Simulation summary

We ran r2SCAN+rVV10 on an inhibitor layer of acetylacetone (enol) (bound by Hacac + OH* → C5H7O2* + H2O) on Cu2O(100) with 5.6 bridging OH per nm² (a model of copper's native oxide) (1.43 nm² cell, 0.7 molecules per nm²) and found that its mean surface-adsorbate O-Cu bond length is 2.00 Å, its mean Bader charge of the largest adsorbed fragment of a molecule is -0.73 e and its difference in cell dipole moment, inhibited minus uninhibited surface (positive if its positive end points outward) is 0.25 e Å. We ran r2SCAN+rVV10 on a full inhibitor layer of pivalic acid (bound by tBuCOOH → C5H9O2* + ½ H2) on clean Cu(111) (1.48 nm² cell, 3.4 molecules per nm²) and found that its mean surface-adsorbate O-Cu bond length is 1.98 Å, its mean Bader charge of the largest adsorbed fragment of a molecule is -0.66 e and its difference in cell dipole moment, inhibited minus uninhibited surface (positive if its positive end points outward) is 0.71 e Å.